Simulation summary

When the (11-20) surface of AcGaF6 (R-3m) (10.7 Å film) is calculated with r2SCAN meta-GGA, the calculated minimum direct band gap is 7.053 eV. When an atomically thin sheet of ordered SnS0.5Se1.5 (No. 10) (2 layers) is calculated with HSE06 hybrid DFT, the calculated minimum direct band gap is 1.671 eV. We ran sX-LDA on Sr2CdO3 (No. 164) and found that its calculated minimum direct band gap is 3.650 eV. When the (101) surface plane of BaZnSe2 (No. 84) (4.3 Å film) is calculated with HSE06 hybrid DFT, the calculated minimum direct band gap is 3.023 eV. We ran HSEsol on an atomically thin sheet of SrGe2As2 (No. 166) (2 layers) and found that its calculated minimum direct band gap is 0.431 eV. When the (001) surface of α-CsReO4 (I41/amd) (7.3 Å film) is calculated with DFT-LDA, the calculated minimum direct band gap is 4.253 eV. When an atomically thin sheet of WSeTe (No. 59) (1 layer) is calculated with DFT-LDA, the calculated minimum direct band gap is 1.164 eV. We ran HSE06 hybrid DFT on the (100) surface of Sr2Cu2ZnO2S2 (I4/mmm) (7.9 Å film) and found that its calculated minimum direct band gap is 1.887 eV. We ran r²SCAN+D3(BJ) on TeS2 (No. 5) (remark: doubtful: it relaxed to a cell whose proportions differ from the given one's by over 8%) and found that its calculated minimum direct band gap is 1.731 eV. We ran r2SCAN meta-GGA on the (100) surface plane of CaB2C2 (No. 140) (8.0 Å film) and found that its calculated minimum direct band gap is 2.113 eV. We ran HSE06 hybrid DFT on BaSrSi (No. 62) and found that its calculated minimum direct band gap is 0.351 eV. We ran HSE06 hybrid DFT on NaLaSe2 (No. 166) and found that its calculated minimum direct band gap is 3.482 eV.